{"formula": "MnP-type iron monoarsenide", "case": "+2.4% isotropic strain within the (010) plane", "xc": "WC", "magnetic moment [μ_B/atom]": 0.00}
{"formula": "HfGeSi2O8", "sg": "#6", "xc": "optB86b-vdW", "directionally averaged hole effective mass (harmonic mean) [mₑ]": 1.647}